crystal	case	functional	remark	result
a-InGaZnO (In:Ga:Zn = 4:1:1)	In atom (bonded to 5 O; 3.99 Å from the defect) at an O vacancy holding one H (charge -1; as H on metal; the missing O was bonded to 2 In, 1 Ga and 1 Zn; nearest metals Zn at 1.8 Å, In at 1.8 Å, Zn at 2.5 Å, In at 2.7 Å and In at 3.5 Å)	LAK on r2SCAN geometries	such values missed their lab check, which had only other elements; a learned potential made the glass; it may ionize in a larger cell; metals trap two of the electrons, and in HSE06 such forms are almost never as stable as charge +1	¹¹⁵In quadrupolar coupling constant C_Q -255 MHz
underdense amorphous InGaZnO4 of density 5.53 g/cm³	In atom (bonded to 4 O and 1 H; to 5 O without the defect; 1.92 Å from the defect) at an O vacancy holding one H (charge +1; as H on metal; the missing O was bonded to 2 In and 1 Ga; nearest metals In at 2.0 Å, In at 2.2 Å, Ga at 2.9 Å, Ga at 3.1 Å and Zn at 3.2 Å)	LAK on r2SCAN geometries	such values missed their lab check, which had only other elements; a learned potential made the glass	¹¹⁵In quadrupolar coupling constant C_Q 235 MHz
In2O3 in the amorphous phase	In atom (bonded to 4 O and 1 H; to 4 O without the defect; 2.20 Å from the defect) at an O vacancy holding one H (charge +1; as H on metal; the missing O was bonded to 3 In; nearest metals In at 2.2 Å, In at 2.2 Å, In at 2.3 Å, In at 3.8 Å and In at 3.8 Å)	r2SCAN	such values missed their lab check, which had only other elements; a learned potential made the glass	¹¹⁵In quadrupolar coupling constant C_Q -245 MHz; quadrupole asymmetry parameter η 0.89
a-InGaZnO (In:Ga:Zn = 4:2:3)	In atom (bonded to 5 O; 2.75 Å from the defect) at interstitial H (charge -1; as a hydroxyl; nearest metals Zn at 2.5 Å, In at 2.7 Å, In at 2.7 Å, In at 2.9 Å and Ga at 3.1 Å)	HSE06 on r2SCAN geometries	such values missed their lab check, which had only other elements; a learned potential made the glass; it may ionize in a larger cell; metals trap two of the electrons, and in HSE06 such forms are almost never as stable as charge +1	¹¹⁵In quadrupolar coupling constant C_Q 230 MHz
amorphous In-Zn oxide (In:Zn = 1:5)	In atom (bonded to 5 O; 3.76 Å from the defect) at an O vacancy holding one H (charge -1; as H on metal; the missing O was bonded to 4 Zn; nearest metals Zn at 1.8 Å, Zn at 1.9 Å, Zn at 2.4 Å, Zn at 2.6 Å and Zn at 3.2 Å)	LAK on r2SCAN geometries	such values missed their lab check, which had only other elements; a learned potential made the glass; it may ionize in a larger cell; metals trap two of the electrons, and in HSE06 such forms are almost never as stable as charge +1	¹¹⁵In quadrupolar coupling constant C_Q -108 MHz
a-InGaZnO (In:Ga:Zn = 1:1:2)	In atom (bonded to 6 O at 2.10 to 2.28 Å) (the lower in coupling of 2 such), quenched sample no. 6, free of defects	r2SCAN with semicore states	such values missed their lab check, which had only other elements; a learned potential made the glass	¹¹⁵In quadrupolar coupling constant C_Q -132 MHz
amorphous In-Zn oxide (In:Zn = 1:1)	In atom (bonded to 6 O; 3.66 Å from the defect) at an O vacancy (charge +2; the missing O was bonded to 4 In; nearest metals In at 2.3 Å, In at 2.3 Å, In at 2.3 Å, In at 2.5 Å and In at 3.3 Å)	LAK on r2SCAN geometries	such values missed their lab check, which had only other elements; a learned potential made the glass; the structure isn't a minimum in HSE06; includes a lasting rearrangement of the glass	¹¹⁵In quadrupolar coupling constant C_Q -142 MHz
a-InGaZnO (In:Ga:Zn = 2:1:2)	In atom (bonded to 5 O at 2.11 to 2.33 Å), quenched sample no. 1, free of defects	LAK on r2SCAN geometries	such values missed their lab check, which had only other elements; a learned potential made the glass	¹¹⁵In quadrupolar coupling constant C_Q 160 MHz
amorphous In-Zn oxide (In:Zn = 2:1)	In atom (bonded to 6 O at 2.15 to 2.27 Å), defect-free, quenched sample 2	HSE06 on r2SCAN geometries	such values missed their lab check, which had only other elements; a learned potential made the glass	¹¹⁵In quadrupolar coupling constant C_Q 102 MHz
a-InGaZnO (In:Ga:Zn = 2:1:1)	In atom (bonded to 5 O; 3.96 Å from the defect) at an O vacancy holding one H (charge +1; as H on metal; the missing O was bonded to 3 In and 1 Zn; nearest metals In at 1.9 Å, In at 2.5 Å, Zn at 2.6 Å, In at 2.7 Å and In at 3.3 Å)	LAK on r2SCAN geometries	such values missed their lab check, which had only other elements; a learned potential made the glass; includes a lasting rearrangement of the glass	¹¹⁵In quadrupolar coupling constant C_Q -173 MHz
amorphous indium-zinc oxide (5:1 In:Zn)	In atom (bonded to 6 O; to 5 O without the defect; 3.98 Å from the defect) at interstitial H (charge +1; as a hydroxyl; nearest metals In at 2.4 Å, In at 2.5 Å, In at 2.6 Å, In at 2.8 Å and In at 3.3 Å)	r2SCAN	such values missed their lab check, which had only other elements; a learned potential made the glass	¹¹⁵In quadrupolar coupling constant C_Q 256 MHz; quadrupole asymmetry parameter η 0.38
amorphous In-Ga-Zn oxide (In:Ga:Zn = 1:2:1)	In atom (bonded to 6 O; 2.66 Å from the defect) at an O vacancy holding two H (charge +2; as one H on metal and a hydroxyl; the missing O was bonded to 2 In, 1 Ga and 1 Zn; nearest metals Zn at 2.0 Å, Ga at 2.1 Å, In at 2.5 Å, In at 2.9 Å and Ga at 3.2 Å)	HSE06 on r2SCAN geometries	such values missed their lab check, which had only other elements; a learned potential made the glass	¹¹⁵In quadrupolar coupling constant C_Q 171 MHz